Calculated properties

According to RPBE on r2SCAN geometries, vacancy-mediated migration of Ru in ScAl (space group Pm3̄m, #221) (on Al's site, paired with a vacancy of Al, rich limits set by the pure elements or spontaneous vacancies, ignoring other compounds) (remark: the same calculation in r2SCAN missed its lab check; the whole cell distorts, so it may depend on the cell's size; an upper bound; diffusion in real samples may be far faster) has a diffusion activation energy at the equilibrium vacancy concentration under Sc-rich conditions of 2.80 eV and a diffusion activation energy at the equilibrium vacancy concentration under Al-rich conditions of 3.66 eV.